DFT results

## Al<sub>3</sub>NSb<sub>2</sub> (P3m1, no. 156)
revPBE+D3(BJ) results
remark: doubtful
D(E) averaged from about 0.4 eV below to about 0.4 eV above E<sub>F</sub>: 0.235 states/eV per atom

## Ti2HfY (No. 25)
AM05 results
D(E) averaged from about 0.4 eV below to about 0.4 eV above E<sub>F</sub>: 1.272 states/eV per atom

## Sn<sub>3</sub>Cd<sub>3</sub>Ni<sub>2</sub>PtAg (Pm, no. 6)
DFT-r2SCAN results
D(E) averaged from about 0.4 eV below to about 0.4 eV above E<sub>F</sub>: 0.291 states/eV per atom
energy of mixing ΔE<sub>mix</sub> (reference states: Pt<sub>2</sub>Ni<sub>2</sub>Cd<sub>3</sub>Sn<sub>3</sub> and Ag<sub>2</sub>Ni<sub>2</sub>Cd<sub>3</sub>Sn<sub>3</sub>, both in space group Pm): 4.626 meV atom⁻¹

## Ag5HgSn2 (Pm)
r2SCAN+SOC results
remark: doubtful: the k-mesh, or the interpolation on it, may be too coarse
D(E) averaged from about 0.4 eV below to about 0.4 eV above E<sub>F</sub>: 0.243 states/eV per atom

## ordered Hf<sub>0.25</sub>Ti<sub>0.75</sub>N (Cmmm, no. 65), O atom occupying a N lattice site (O<sub>N</sub>) (next to 1 Hf and 5 Ti), O doping level: 6.25%
MS2 results
D(E) averaged from about 0.4 eV below to about 0.4 eV above E<sub>F</sub>: 0.400 states/eV per atom

## Si7C (P-43m), Ge substituting for Si (next to 1 C), 1 in 28
PBE+D3 results
D(E) averaged from about 0.4 eV below to about 0.4 eV above E<sub>F</sub>: 0.087 states/eV per atom

## Pt<sub>3</sub>PdGe<sub>2</sub>Si<sub>2</sub> (Pm, no. 6)
DFT-PBEsol results
D(E) averaged from about 0.4 eV below to about 0.4 eV above E<sub>F</sub>: 0.261 states/eV per atom
energy of mixing ΔE<sub>mix</sub> (reference states: Pd<sub>2</sub>GeSi and Pt<sub>2</sub>GeSi, both in space group Pmn21): -11.55 meV atom⁻¹

## platinum nickel silicide PtNi<sub>3</sub>Si<sub>4</sub> (R3, no. 146)
DFT-PBE results
D(E) averaged from about 0.4 eV below to about 0.4 eV above E<sub>F</sub>: 0.411 states/eV per atom